Computed values

crystal & symmetry & theory & remark & result \\
\hline
PbB$_2$Se$_4$ & Pmna & a calculation of effective masses (r2SCAN on HSE06's structure, without spin-orbit coupling) & or more & largest principal effective mass of holes 50 mₑ \\
Ba(ClO4)2 & Fddd & r2SCAN+rVV10 & or more & largest principal effective mass of holes 50 mₑ \\
NaInSe$_2$ & R$\bar{3}$m & r2SCAN+rVV10 & - & largest principal effective mass of holes 4.02 mₑ; energy separation to the next band at the valence band maximum 0.67 eV; smallest energy separation to the next band among states near the valence band maximum 0.00 eV; magnitude of the exchange splitting of the valence band edge 0.00 eV \\
InGeSe & R$\bar{3}$m & r2SCAN+rVV10 & - & largest principal effective mass of holes 1.29 mₑ; energy separation to the next band at the valence band maximum 0.51 eV; smallest energy separation to the next band among states near the valence band maximum 0.41 eV; magnitude of the exchange splitting of the valence band edge 0.00 eV \\
MoSb$_{14}$O$_{24}$ & P1 & a calculation of effective masses (r2SCAN on HSE06's structure, without spin-orbit coupling) & or more & largest principal effective mass of holes 50 mₑ \\